Fm-3m Al(111) on P-6m2 TaN(10-10); r2SCAN+rVV10; work of separation: 1.89 J/m^2; closest atomic contact across the interface: 1.93 Å; Φ(film) − Φ(substrate): -1.31 eV
SrF2(111)/MgB9N(10-11) interface; r2SCAN+rVV10; work of separation: 1.29 J/m^2; closest atomic contact across the interface: 1.42 Å; interface dipole Δ: -1.41 eV
HgCdTe2(100) [zincblende (110)]/BAs(110) interface, fit 2; r2SCAN+rVV10; work of separation: 0.736 J/m^2; closest atomic contact across the interface: 2.38 Å; interface dipole Δ: -0.774 eV
KO(111)/hexagonal MoTe2(0001) interface, fit 2; r2SCAN+rVV10; work of separation: 0.297 J/m^2; closest atomic contact across the interface: 3.47 Å; interface dipole Δ: -2.09 eV
ZrGe(001)/Ba4Sb2O(001) interface; r2SCAN+rVV10 (remark: this method failed a lab check: work of separation); work of separation: 0.857 J/m^2
Al(110)/LuTaO4(010) interface; r2SCAN+rVV10 (remark: this method failed a lab check: work of separation); work of separation: 0.604 J/m^2
Ni(100)/PrCd(100) interface; r2SCAN+rVV10; work of separation: 3.37 J/m^2; closest atomic contact across the interface: 2.63 Å; Φ(film) − Φ(substrate): 2.17 eV
Ni3Sn4(20-1)/Bi2Se3(0001) interface; r2SCAN+rVV10 (remark: this method failed a lab check: work of separation); work of separation: 0.664 J/m^2